Calculated properties

Crystal & System & Functional & Remark & Desorption energy of the etch product [eV] \\
\hline
α-Al$_{2}$O$_{3}$ (0001), clean surface & reaction Al(HCOO)3* + 3 H* (on O) → Al vacancy holding 3 H + Al(HCOO)3(g) at a top Al atom (originally bonded to 3 O), 1.37 nm² cell & r2SCAN+rVV10 & not checked against measurements & 6.11 \\
amorphous HfF$_{4}$ model & reaction Hf(NH3)2* + 4 F* → Hf vacancy + HfF4(NH3)2(g) at a top Hf atom (originally bonded to 6 F), 1.39 nm² cell & ωB97M-V//r2SCAN+rVV10 & not checked against measurements; one site of one small amorphous model & 3.87 \\
5-coordinate surface site on α-AlF$_{3}$(01$\bar{1}$2) & reaction Al* + 3 F* → Al vacancy + AlF3(g) at a top Al atom (originally bonded to 5 F), 1.92 nm² cell & HSE06-D3(BJ)//r2SCAN+rVV10 & not checked against measurements & 5.23 \\
β-ZrF$_{4}$($\bar{1}$11) surface & reaction Zr(NH3)* + 4 F* → Zr vacancy + ZrF4(NH3)(g) at a top Zr atom (originally bonded to 6 F), 1.80 nm² cell & rev-vdW-DF2//r2SCAN+rVV10 & not checked against measurements; a state may be metastable & 2.18 \\
F-covered amorphous HfO$_{2}$ (6.7 F atoms/nm²) & reaction Hf(OCH3)4* → Hf vacancy + Hf(OCH3)4(g) at a top Hf atom (originally bonded to 5 F and 1 O), 1.19 nm² cell & HSE06-D3(BJ)//r2SCAN+rVV10 & not checked against measurements; one patch of a glass that a learned potential made; the surface is metastable, as it has a lower form & 5.22 \\